We ran r2SCAN+rVV10 on one H2O molecule in hydrogenated amorphous silicon carbonitride (a-SiCN:H, 39 at.% H, Si36N22C28H54 cell) (at rest in the lowest-energy site of one cell, centered 2.08 Å from the nearest atom of the pristine glass, shortest H–H contact 1.69 Å) (remark: the glass is a bond-switching model; for the intact gas, which may also react with the glass) and found that its harmonic wavenumber of the guest with the glass held still (highest mode) is 3820 cm-1, its harmonic wavenumber of the guest with the glass held still (2nd highest mode) is 3650 cm-1, its harmonic wavenumber of the guest with the glass held still (3rd highest mode) is 1600 cm-1, its harmonic wavenumber of the guest with the glass held still (4th highest mode) is 400 cm-1, its harmonic wavenumber of the guest with the glass held still (5th highest mode) is 290 cm-1 and its harmonic wavenumber of the guest with the glass held still (6th highest mode) is 190 cm-1.
When one H2 molecule in CH2-bridged OSG (SiCOH) with CH2 at 25% of the bridging sites (modeled as Si32C16O48H32) (TS, bottleneck of a single cell, ring of 9 Si + 1 C + 8 O, center 2.17 Å from nearest unperturbed host atom, min. contact H–H 2.06 Å) is calculated with r2SCAN+rVV10 (remark: the glass is a bond-switching model), the harmonic wavenumber of the guest with the glass held still (highest mode) is 4460 cm-1, the harmonic wavenumber of the guest with the glass held still (2nd highest mode) is 730 cm-1, the harmonic wavenumber of the guest with the glass held still (3rd highest mode) is 500 cm-1, the harmonic wavenumber of the guest with the glass held still (4th highest mode) is 460 cm-1 and the harmonic wavenumber of the guest with the glass held still (5th highest mode) is 260 cm-1.
When one Xe atom in borophosphosilicate glass (BPSG) with 3 B and 2 P atoms per 14 Si atoms (Si28B6P4O75 cell) (energetically preferred site in one glass model, centered 2.86 Å from the nearest atom of the unperturbed network, closest approach Xe–O at 3.22 Å, guest at rest) is calculated with r2SCAN+rVV10 (remark: the glass is a bond-switching model), the harmonic wavenumber of the guest with the glass held still (highest mode) is 80 cm-1, the harmonic wavenumber of the guest with the glass held still (2nd highest mode) is 70 cm-1 and the harmonic wavenumber of the guest with the glass held still (3rd highest mode) is 50 cm-1.
When one Xe atom in amorphous SiOCN (hydrogen content 11 at.%, cell composition Si40O40N18C10H14) (energetically preferred site in one glass model, centered 2.84 Å from the nearest atom of the unperturbed network, closest approach Xe–H at 2.87 Å, guest at rest) is calculated with r2SCAN+rVV10 (remark: the glass is a bond-switching model), the harmonic wavenumber of the guest with the glass held still (highest mode) is 60 cm-1, the harmonic wavenumber of the guest with the glass held still (2nd highest mode) is 40 cm-1 and the harmonic wavenumber of the guest with the glass held still (3rd highest mode) is 20 cm-1.
When one Kr atom in amorphous SiO2 with one OH group to six Si (modelled as Si36O75H6) (at one cell's lowest site, centred 3.16 Å from the nearest atom of the undisturbed glass, closest contact Kr to O 3.23 Å, at rest) is calculated with r2SCAN+rVV10 (remark: the glass is a bond-switching model), the harmonic wavenumber of the guest with the glass held still (highest mode) is 80 cm-1, the harmonic wavenumber of the guest with the glass held still (2nd highest mode) is 70 cm-1 and the harmonic wavenumber of the guest with the glass held still (3rd highest mode) is 30 cm-1.
We ran r2SCAN+rVV10 on one NO molecule in FSG dielectric (SiOF) with [F] = 7 at.% (Si36F8O68) (energetically preferred site in one glass model, centered 3 Å from the nearest atom of the unperturbed network, closest approach N–O at 3.03 Å, guest at rest) (remark: the glass is a bond-switching model; the search can miss sites where the gas takes an electron or reacts) and found that its harmonic wavenumber of the guest with the glass held still (highest mode) is 1990 cm-1, its harmonic wavenumber of the guest with the glass held still (2nd highest mode) is 140 cm-1, its harmonic wavenumber of the guest with the glass held still (3rd highest mode) is 100 cm-1, its harmonic wavenumber of the guest with the glass held still (4th highest mode) is 90 cm-1, its harmonic wavenumber of the guest with the glass held still (5th highest mode) is 60 cm-1 and its harmonic wavenumber of the guest with the glass held still (6th highest mode) is 40 cm-1.
When one Ar atom in a-SiOₓ (x = 1.75, Si40O70 model) (at the transition state in the bottleneck of one simulation cell, within a ring of 7 Si and 6 O, centered 2.44 Å from the nearest atom of the unperturbed glass, shortest contact Ar···O 2.71 Å) is calculated with r2SCAN+rVV10 (remark: the glass is a bond-switching model), the harmonic wavenumber of the guest with the glass held still (highest mode) is 230 cm-1 and the harmonic wavenumber of the guest with the glass held still (2nd highest mode) is 160 cm-1.
When one H2O molecule in non-crystalline silicon oxycarbide containing 9 atom % C but no H (simulation cell Si42C10O64) (at the saddle point of the hop through one cell's limiting aperture, centered 2.4 Å from the closest atom of the undeformed glass, nearest contact H–O 1.98 Å) is calculated with r2SCAN+rVV10 (remark: the glass is a bond-switching model; for the intact gas, which may also react with the glass; the gas only turns or shifts at the saddle; the top is approximate, as no saddle converged), the harmonic wavenumber of the guest with the glass held still (highest mode) is 3890 cm-1, the harmonic wavenumber of the guest with the glass held still (2nd highest mode) is 3790 cm-1, the harmonic wavenumber of the guest with the glass held still (3rd highest mode) is 1590 cm-1, the harmonic wavenumber of the guest with the glass held still (4th highest mode) is 450 cm-1, the harmonic wavenumber of the guest with the glass held still (5th highest mode) is 360 cm-1 and the harmonic wavenumber of the guest with the glass held still (6th highest mode) is 230 cm-1.
When one H2O molecule in a-Si4O5N2 (energetically preferred site in one glass model, centered 2.66 Å from the nearest atom of the unperturbed network, closest approach H–O at 2.11 Å, guest at rest) is calculated with r2SCAN+rVV10 (remark: a learned potential made the glass; for the intact gas, which may also react with the glass), the harmonic wavenumber of the guest with the glass held still (highest mode) is 3810 cm-1, the harmonic wavenumber of the guest with the glass held still (2nd highest mode) is 3690 cm-1, the harmonic wavenumber of the guest with the glass held still (3rd highest mode) is 1590 cm-1, the harmonic wavenumber of the guest with the glass held still (4th highest mode) is 540 cm-1, the harmonic wavenumber of the guest with the glass held still (5th highest mode) is 460 cm-1 and the harmonic wavenumber of the guest with the glass held still (6th highest mode) is 320 cm-1.
When one H2 molecule in porous organosilicate glass (SiCOH) with two methyl groups to three Si (modelled as Si27C18O45H54) (at one cell's bottleneck, centred 2.78 Å from the nearest atom of the undisturbed glass, closest contact H to H 2.83 Å, at the transition state) is calculated with r2SCAN+rVV10 (remark: the glass is a bond-switching model; a lower path may be missing), the harmonic wavenumber of the guest with the glass held still (highest mode) is 4390 cm-1 and the harmonic wavenumber of the guest with the glass held still (2nd highest mode) is 150 cm-1.
When one H2 molecule in a-SiO2 (at the transition state in the bottleneck of one simulation cell, within a ring of 9 Si and 9 O, centered 2.6 Å from the nearest atom of the unperturbed glass, shortest contact H···O 2.39 Å) is calculated with r2SCAN+rVV10 (remark: a learned potential made the glass; one of the path's saddles is unconfirmed, so the barrier may be too low), the harmonic wavenumber of the guest with the glass held still (highest mode) is 4400 cm-1, the harmonic wavenumber of the guest with the glass held still (2nd highest mode) is 450 cm-1, the harmonic wavenumber of the guest with the glass held still (3rd highest mode) is 260 cm-1, the harmonic wavenumber of the guest with the glass held still (4th highest mode) is 190 cm-1 and the harmonic wavenumber of the guest with the glass held still (5th highest mode) is 130 cm-1.
When one H2O molecule in a-Sc2O3 (energetically preferred site in one glass model, centered 1.58 Å from the nearest atom of the unperturbed network, closest approach H–O at 1.40 Å, guest at rest) is calculated with r2SCAN+rVV10 (remark: a learned potential made the glass; bonds of the glass change; for the intact gas, which may also react with the glass), the harmonic wavenumber of the guest with the glass held still (7th highest mode) is 470 cm-1, the harmonic wavenumber of the guest with the glass held still (8th highest mode) is 450 cm-1 and the harmonic wavenumber of the guest with the glass held still (9th highest mode) is 240 cm-1.
When one H2O molecule in hydrogenated amorphous silicon, with 10% H (modelled as H12Si108) (at one cell's lowest site, centred 2.31 Å from the nearest atom of the undisturbed glass, closest contact H to H 1.94 Å, at rest) is calculated with r2SCAN+rVV10 (remark: a learned potential made the glass; for the intact gas, which may also react with the glass), the harmonic wavenumber of the guest with the glass held still (highest mode) is 3800 cm-1, the harmonic wavenumber of the guest with the glass held still (2nd highest mode) is 3700 cm-1, the harmonic wavenumber of the guest with the glass held still (3rd highest mode) is 1580 cm-1, the harmonic wavenumber of the guest with the glass held still (4th highest mode) is 280 cm-1, the harmonic wavenumber of the guest with the glass held still (5th highest mode) is 260 cm-1 and the harmonic wavenumber of the guest with the glass held still (6th highest mode) is 190 cm-1.
When one Kr atom in amorphous Si3N4 (at one cell's bottleneck, in a ring of 5 Si and 5 N atoms, centred 1.85 Å from the nearest atom of the undisturbed glass, closest contact Kr to Si 2.23 Å, at the transition state) is calculated with r2SCAN+rVV10 (remark: a learned potential made the glass; bonds of the glass change; a lower path may be missing), the harmonic wavenumber of the guest with the glass held still (highest mode) is 340 cm-1 and the harmonic wavenumber of the guest with the glass held still (2nd highest mode) is 270 cm-1.
When one Ar atom in sp²-bonded a-BN (TS for passage through one cell's bottleneck, a ring of 6 B and 6 N, centre 1.79 Å from the closest atom of the undisturbed matrix, closest approach of Ar to B 2.42 Å) is calculated with r2SCAN+rVV10 (remark: the glass is a bond-switching model), the harmonic wavenumber of the guest with the glass held still (highest mode) is 390 cm-1 and the harmonic wavenumber of the guest with the glass held still (2nd highest mode) is 290 cm-1.
We ran r2SCAN+rVV10 on one triplet O2 molecule in amorphous SiBCN (hydrogen content 8 at.%, cell composition Si28B24N54C8H10) (energetically preferred site in one glass model, centered 2.82 Å from the nearest atom of the unperturbed network, closest approach O–H at 2.57 Å, guest at rest) (remark: the glass is a bond-switching model; the search can miss sites where the gas takes an electron or reacts) and found that its harmonic wavenumber of the guest with the glass held still (highest mode) is 1620 cm-1, its harmonic wavenumber of the guest with the glass held still (2nd highest mode) is 70 cm-1, its harmonic wavenumber of the guest with the glass held still (3rd highest mode) is 50 cm-1 and its harmonic wavenumber of the guest with the glass held still (4th highest mode) is 40 cm-1.